First-principles data

compound & symmetry & system & theory & remark & result \\
\hline
MgCdTe2 & P4/mmm & - & AM05 & - & density of electronic states g(E) within roughly 0.2 eV on either side of the Fermi level 0.341 states/eV per atom; ⟨v$_{F}$⟩ 3.970 10⁵ m/s \\
Mg3Pd4Cd2 & P-3m1 & - & r²SCAN & - & density of electronic states g(E) within roughly 0.2 eV on either side of the Fermi level 0.330 states/eV per atom; c$_{11}$ 167.6 GPa; c$_{12}$ 83.59 GPa; c$_{13}$ 62.16 GPa; c$_{33}$ 162.1 GPa; c$_{44}$ 18.33 GPa \\
LaW$_{2}$SiGeC & P4mm & keeping the LaCr$_{2}$SiGeC lattice & vdW-DF2 & - & density of electronic states g(E) within roughly 0.2 eV on either side of the Fermi level 0.524 states/eV per atom \\
Au$_{4}$Ag$_{2}$Cd$_{3}$ & C2/m & - & PBEsol & doubtful & density of electronic states g(E) within roughly 0.2 eV on either side of the Fermi level 0.278 states/eV per atom \\
ScGa$_{2}$Al$_{2}$ & I4/mmm & keeping the YbGa$_{2}$Al$_{2}$ lattice & revTPSS & - & density of electronic states g(E) within roughly 0.2 eV on either side of the Fermi level 0.539 states/eV per atom \\
Ba3Ag2Bi4 & C2/m & on the lattice of Ba3Ag2Sb4 & optB88-vdW & doubtful: a control may not isolate what it is meant to, or may not be quite as described & density of electronic states g(E) within roughly 0.2 eV on either side of the Fermi level 0.214 states/eV per atom \\
Fe$_{4}$NiGa$_{2}$ & R$\bar{3}$m & (0001) in-plane biaxial strain of +1.5% & MS-B86bl & - & density of electronic states g(E) within roughly 0.2 eV on either side of the Fermi level 0.529 states/eV per atom; spin polarisation in the vicinity of the Fermi level -7.67 %; largest local magnetic moment (spin contribution) 2.391 μ_B \\
Ti2Co3Al & P4/mmm & - & r²SCAN & - & density of electronic states g(E) within roughly 0.2 eV on either side of the Fermi level 0.383 states/eV per atom; spin polarisation in the vicinity of the Fermi level 79.75 %; largest local magnetic moment (spin contribution) 1.272 μ_B \\